DFT results

Compound  Space group  Theory  Remark  Formation energy from the elements [eV per atom]
GeSiC  I41md  PET-MAD-S 1.6 (machine-learned potential)  -  0.36
CoPd5  R32  RPA@PBEsol  doubtful: it includes the strain energy of another functional's geometry  -0.02